* InGaO3 (space group R3c): PBE min. optical phonon freq. at Γ (imag. as negative) 126.9 cm^-1
* Ga2PBr (space group R3m): PBE+D3(BJ) min. optical phonon freq. at Γ (imag. as negative) 39.76 cm^-1
* AlN, nanosheet, biaxially strained in plane by +1.6%: PET-OMat-S (machine-learned potential) min. optical phonon freq. at Γ (imag. as negative) 392.9 cm^-1
* Ru2P (space group Fm-3m): PBEsol min. optical phonon freq. at Γ (imag. as negative) 207.8 cm^-1
* C15 ZrMo2 (space group Fd-3m): PET-OMat-S (machine-learned potential) min. optical phonon freq. at Γ (imag. as negative) 164.2 cm^-1
* TaTe2, nanosheet: PET-OMat-S (machine-learned potential) min. optical phonon freq. at Γ (imag. as negative) 95.10 cm^-1
* VS2, nanosheet: PBE min. optical phonon freq. at Γ (imag. as negative) 221.8 cm^-1
* LiAg2Al (space group P4/mmm), (001) plane strained biaxially by +1.5%: MACE-MPA-0 (machine-learned potential) min. optical phonon freq. at Γ (imag. as negative) 77.32 cm^-1
* Hf3CN2 (space group P21/m): PET-OMAD-S (machine-learned potential) min. optical phonon freq. at Γ (imag. as negative) 107.3 cm^-1
* anatase-type ZrO2, (001) plane strained biaxially by +3%: PBEsol min. optical phonon freq. at Γ (imag. as negative) 134.5 cm^-1, one-third of the trace of the high-frequency dielectric tensor 4.513, isotropically averaged refractive index n(λ → ∞) 2.124, signed birefringence (n_ε − n_ω) -0.035 [measured: unstrained ZrO2 (baddeleyite, P21/c): size of the birefringence = 0.07 (single crystal, at 589 nm); unstrained ZrO2 (phase not stated): electronic permittivity = 4.8 (refractive index squared), refractive index = 2.19 (average index)]
* MgCd6O7 (space group C2/m): MACE-MPA-0 (machine-learned potential) min. optical phonon freq. at Γ (imag. as negative) 77.15 cm^-1
* CdI2-type HfSe2: r2SCAN+rVV10 min. optical phonon freq. at Γ (imag. as negative) 105.6 cm^-1